First-principles data

We ran PBE on ZrHfO₄ in I-4m2 and found that its mean atomic volume is 14.4 Å3/atom.
When BiSi2NbO8 in I-4m2 is calculated with PBE, the mean atomic volume is 11.9 Å3/atom.
We ran PET-OMAD-S (machine-learned potential) on Fe2P-type Pt₂Ge and found that its mean atomic volume is 15.2 Å3/atom.
When SeS₃ in Cmc2₁ is calculated with PBE+D3(BJ), the mean atomic volume is 21.1 Å3/atom.
When Co₃PtSi₄ in R3 is calculated with GFN1-xTB (tight binding), the mean atomic volume is 12.6 Å3/atom.
When PtInSn in Pmmn is calculated with PBEsol, the mean atomic volume is 21.9 Å3/atom.
We ran PET-OMAD-S (machine-learned potential) on PbSi3C3Sn in Pm and found that its mean atomic volume is 15.3 Å3/atom.
We ran PBE on MnCoB₂ in Pmn2₁ and found that its mean atomic volume is 8.0 Å3/atom.
When Mg4SnSiO8 in F-43m is calculated with r2SCAN+D3(BJ)-ATM, the mean atomic volume is 10.3 Å3/atom.
We ran PBE on AlGaAs₂ in P4/mmm and found that its mean atomic volume is 19.1 Å3/atom.
When Hg₄ZnSe₅ in R3m is calculated with Stillinger-Weber (force field), the mean atomic volume is 26.9 Å3/atom.
We ran PET-OMat-S (machine-learned potential) on GaAlAsSb in Cm and found that its mean atomic volume is 26.7 Å3/atom.